Simulation summary

TaRuCoGa (F-43m), (110) surface, 8.5 Å film / DFT (PBEsol) / magnetic moment per atom: 0.00 μB per atom
Co2EuSi2 (No. 139) / HSE06 hybrid DFT / magnetic moment per atom: 1.42 μB per atom
VPt3S4Se4 (Pm), sheet, 1 layer / r2SCAN meta-GGA / magnetic moment per atom: 0.08 μB per atom
Cu4Pt3Co (No. 5) / DFT (PBEsol) (remark: doubtful: it relaxed to a cell whose proportions differ from the given one's by over 8%) / magnetic moment per atom: 0.28 μB per atom
Ni2PtCo2, slab cut parallel to the (10-11) plane, around 9 Å in thickness, indices relative to the ordered structure's axes / PBEsol+SOC / magnetic moment per atom: 1.04 μB per atom
AlCu3Ti2(10-10) slab (No. 194), 8.5-Å-thick slab / r2SCAN+D3(BJ) / magnetic moment per atom: 0.49 μB per atom
NiFe3Mn(110) slab (No. 107), 5.9-Å-thick slab / DFT (PBEsol) (remark: doubtful) / magnetic moment per atom: 1.40 μB per atom
Ru2SmSi2 (No. 139) / PBEsol+SOC / magnetic moment per atom: 1.13 μB per atom
Mn3MoTi2(110) slab (No. 123), 6.2-Å-thick slab / DFT (PBEsol) / magnetic moment per atom: 0.46 μB per atom
Sn2IrEu(010) slab (No. 63), 16.5-Å-thick slab / DFT (PBEsol) / magnetic moment per atom: 1.71 μB per atom
VO(001) slab (No. 129), 13.4-Å-thick slab / HSE06 hybrid DFT / magnetic moment per atom: 0.81 μB per atom
CrScO4(110) slab (No. 141), 9.5-Å-thick slab / HSE06 hybrid DFT / magnetic moment per atom: 0.17 μB per atom
Ni2Co4PdPt5 (No. 44) / DFT (PBEsol) / magnetic moment per atom: 0.91 μB per atom
Ti2NiO5(001) slab (No. 63), 9.8-Å-thick slab / LDA+U / magnetic moment per atom: 0.25 μB per atom
Ag4Ni4Mg (No. 139) / WC / magnetic moment per atom: 0.10 μB per atom
Ga3Al3Mn2 (No. 21) / HISS / magnetic moment per atom: 0.94 μB per atom
MnCoGa (I4mm) / DFT (PBEsol) / magnetic moment per atom: 1.40 μB per atom
Ni6CoFe2Mn (No. 11) / DFT (PBEsol) / magnetic moment per atom: 1.39 μB per atom
GdSn2 (Cmcm) / v2-sregTM / magnetic moment per atom: 2.36 μB per atom
Ni4Zn (I4/m) / DFT-LDA / magnetic moment per atom: 0.22 μB per atom
Au5Co (No. 123) / HSE06 hybrid DFT / magnetic moment per atom: 0.39 μB per atom
MnGa2O4 (C2/m), (110) surface, 11.5 Å film / DFT (PBEsol) (remark: not the ground state) / magnetic moment per atom: 0.71 μB per atom
Ni3Cs2S4(110) slab (No. 69), 7.6-Å-thick slab / DFT (PBEsol) / magnetic moment per atom: 0.15 μB per atom
Al2MnGe, slab cut parallel to the (001) plane, thickness: approx. 8 Å, indexing: ordered cell, substitution: Ga for outermost Al / DFT (PBEsol) / magnetic moment per atom: 0.55 μB per atom